{"compound": "Sc3CoPt2", "space_group": "P4/mmm", "system": "at 8 GPa", "method": "LDA (VWN)", "remark": "doubtful", "net magnetic moment [μB/atom]": 0.02}
{"compound": "MnB4 (manganese tetraboride)", "space_group": "Pnnm", "system": "under uniaxial strain of +1.5% in the [001] direction", "method": "v2-sregTM", "net magnetic moment [μB/atom]": 0.12}
{"compound": "Na2AlFeO4", "space_group": "P2/m", "method": "HSE06 hybrid DFT", "net magnetic moment [μB/atom]": 0.00}
{"compound": "cubic SrVO3", "system": "under uniaxial strain of +1.5% in the [110] direction", "method": "rSCAN", "remark": "doubtful", "net magnetic moment [μB/atom]": 0.20}
{"compound": "TiFeSb", "space_group": "P63mc", "method": "optB88-vdW", "net magnetic moment [μB/atom]": 0.30}
{"compound": "Rb4RuO4", "space_group": "C2/m", "method": "HSE06 hybrid DFT", "net magnetic moment [μB/atom]": 0.22}
{"compound": "FeBi2F8", "space_group": "C2/m", "system": "(001) plane strained biaxially by +1.5%, remaining dimensions unchanged", "method": "r2SCAN meta-GGA", "net magnetic moment [μB/atom]": 0.36}
{"compound": "Gd2Sn2O7", "space_group": "C2/m", "method": "DFT (PBEsol)", "net magnetic moment [μB/atom]": 1.27}
{"compound": "Nb2MoNi", "space_group": "Fm-3m", "system": "in the Nb2MoRu lattice", "method": "r2SCAN meta-GGA", "remark": "doubtful: the cells may be in different spin or electronic states, so their differences needn't come from the stated change", "net magnetic moment [μB/atom]": 0.28}
{"compound": "Mg4NiRhFe2Sb4", "space_group": "I222", "method": "DFT (PBEsol)", "net magnetic moment [μB/atom]": 0.36}
{"compound": "Mn6NiBi2", "space_group": "P-62m", "system": "-2% isotropic strain within the (10-10) plane", "method": "rev-vdW-DF2", "net magnetic moment [μB/atom]": 0.03}
{"compound": "BaVCoP2", "space_group": "I-4m2", "method": "HSE06 hybrid DFT", "remark": "doubtful", "net magnetic moment [μB/atom]": 0.00}